DFT results

Formula & Symmetry & Method & Voigt–Reuss–Hill shear modulus [GPa] & Aggregate Young's modulus Y (VRH) [GPa] & Maximum zone-centre phonon frequency ω_max of the modelled cell [cm⁻¹] & ΔH_mix relative to HfO2 (P21/c) and ZrO2 (P21/c) [meV/atom] & ν_H & Longitudinal acoustic velocity (polycrystalline average) [km/s] \\
\hline
HfZr3O8 & P1 & MACE-MPA-0 (machine-learned potential) & 80.75 & 212.4 & 692.8 & 1.078 & 0.315 & 6.735 \\